According to r2SCAN, Sn4TaTi [No. 140] has a unit cell dimension a of 6.934 angstrom and a c of 11.26 angstrom. According to PBEsol, Cd substituting for Sn (4-fold site) in Ca2Pt4ZnSn3 [C222] (1 in 9) has a unit cell dimension a of 5.885 angstrom, a b of 5.887 angstrom, a c of 11.85 angstrom and an average distance from the dopant site to its 4 nearest neighbors of 2.710 angstrom. According to PBEsol, Mn2Co3Ga [P-3m1] has a unit cell dimension a of 3.976 angstrom and a c of 9.761 angstrom. At the r2SCAN level, Pb substituting for Al (13-fold site) in Al16Pt7Ti6 [No. 225] (1/16 substitution) shows a unit cell dimension a of 12.28 angstrom, an average distance from the dopant site to its 13 nearest neighbors of 2.990 angstrom and a ΔV/V (per-atom volumes) of 2.944 %. According to r2SCAN, Hg substituting for In (site 2 of 2) in I5In4Tl [No. 12] (1/12 substitution) has a unit cell dimension a of 8.402 angstrom, a b of 5.003 angstrom, a c of 20.24 angstrom, an average distance from the dopant site to its 6 nearest neighbors of 3.661 angstrom and a ΔV/V (per-atom volumes) of -1.754 %. According to r2SCAN, CaN2Si [No. 122] has a unit cell dimension a of 5.230 angstrom and a c of 7.008 angstrom. According to r2SCAN, S substituting for Te (next to 3 La, 1 Sc and 2 Y) in La3Y2ScTe6 [P-1] (1 in 18) has a unit cell dimension a of 4.397 angstrom, a b of 8.891 angstrom, a c of 9.935 angstrom, an average distance from the dopant site to its 6 nearest neighbors of 2.795 angstrom and a ΔV/V (per-atom volumes) of -1.311 %. According to r²SCAN+D3(BJ), S substituting for Se (site 4 of 4) in MoSe8W3 [No. 187] (1/24 substitution) has a unit cell dimension a of 3.294 angstrom, a c of 26.07 angstrom, an average distance from the dopant site to its 3 nearest neighbors of 2.407 angstrom and a ΔV/V (per-atom volumes) of -0.521 %. At the r2SCAN level, Hf substituting for Ta in Ta2NbIn2Se6 [C2] (1 in 6) shows a unit cell dimension a of 10.54 angstrom, a b of 6.087 angstrom and an average distance from the dopant site to its 6 nearest neighbors of 2.660 angstrom. At the HSE06 level, Te substituting for Ge in ilmenite-type ZnGeO3 [R-3] (1 in 8) shows a unit cell dimension a of 5.046 angstrom, a c of 13.92 angstrom, an average distance from the dopant site to its 6 nearest neighbors of 2.126 angstrom and a ΔV/V (per-atom volumes) of 3.523 %. At the r2SCAN level, P substituting for S (site 2 of 3) in S5Sc6Se [No. 12] (1/20 substitution) shows a unit cell dimension a of 6.436 angstrom, a b of 11.16 angstrom, a c of 6.441 angstrom, an average distance from the dopant site to its 6 nearest neighbors of 2.596 angstrom and a ΔV/V (per-atom volumes) of 0.227 %. At the r2SCAN level, NiScZn4 [No. 51] shows a unit cell dimension a of 7.068 angstrom, a b of 3.948 angstrom and a c of 6.449 angstrom. At the PBEsol level, As substituting for O (5-fold site) in perovskite LaO3V [No. 62] (1/24 substitution) (remark: not the ground state) shows a unit cell dimension a of 5.597 angstrom, a b of 7.747 angstrom, a c of 5.598 angstrom, an average distance from the dopant site to its 2 nearest neighbors of 2.300 angstrom and a ΔV/V (per-atom volumes) of 3.523 %. At the r2SCAN level, CoPTa [No. 62] shows a unit cell dimension a of 6.082 angstrom, a b of 3.568 angstrom, a c of 6.902 angstrom, a density of 12.01 g/cc, an average nearest-neighbor distance of 2.338 angstrom and a mean separation ⟨d⟩ between tantalum and its 13 closest neighbors of 2.735 angstrom. According to r2SCAN, TlSe-type GaInTe2 has a unit cell dimension a of 8.536 angstrom and a c of 6.785 angstrom. According to r2SCAN, B substituting for P in CuN2P [No. 122] (1/8 substitution) has a unit cell dimension a of 4.432 angstrom, a c of 7.640 angstrom, an average distance from the dopant site to its 4 nearest neighbors of 1.585 angstrom and a ΔV/V (per-atom volumes) of -1.971 %. According to r²SCAN+D3(BJ), Ga substituting for Mo in 2H-MoSe2 [P63/mmc] (1 in 8) has a unit cell dimension a of 3.352 angstrom, a c of 12.87 angstrom, an average distance from the dopant site to its 6 nearest neighbors of 2.567 angstrom and a ΔV/V (per-atom volumes) of 2.021 %. According to PBEsol, Na substituting for Ba in BaSnO3 [Imma] (1 in 6) has a unit cell dimension a of 5.816 angstrom, a b of 8.218 angstrom, a c of 5.819 angstrom, an average distance from the dopant site to its 12 nearest neighbors of 2.941 angstrom and a ΔV/V (per-atom volumes) of -0.747 %. According to r2SCAN, AuS4V2 [No. 44] has a unit cell dimension a of 3.204 angstrom, a b of 14.91 angstrom, a c of 5.564 angstrom, a density of 5.337 g/cc, an average nearest-neighbor distance of 2.319 angstrom and a shortest interatomic distance d_min of 2.291 angstrom. At the r2SCAN level, TiCo2Ni3Al4 [P4mm] shows a unit cell dimension a of 2.832 angstrom and a c of 14.78 angstrom. At the r2SCAN level, P substituting for Te (site 3 of 6) in MgHg2Te3 [P3m1] (1 in 18) shows a unit cell dimension a of 4.591 angstrom, a c of 22.48 angstrom, an average distance from the dopant site to its 4 nearest neighbors of 2.491 angstrom and a ΔV/V (per-atom volumes) of -2.033 %. According to r2SCAN, La5AgTe8 [I-4] has a unit cell dimension a of 9.608 angstrom and a c of 9.859 angstrom. According to r2SCAN, Ag substituting for Si in Ge2HfO8Si [No. 6] (1/4 substitution) has a unit cell dimension a of 4.478 angstrom, a b of 2.957 angstrom, a c of 9.004 angstrom, an average distance from the dopant site to its 6 nearest neighbors of 2.063 angstrom and a ΔV/V (per-atom volumes) of 2.380 %. According to r2SCAN, FeP2RhSr [No. 119] has a unit cell dimension a of 3.859 angstrom, a c of 11.78 angstrom, a density of 5.838 g/cc, an average nearest-neighbor distance of 2.462 angstrom and a mean separation ⟨d⟩ between strontium and its 22 closest neighbors of 3.537 angstrom.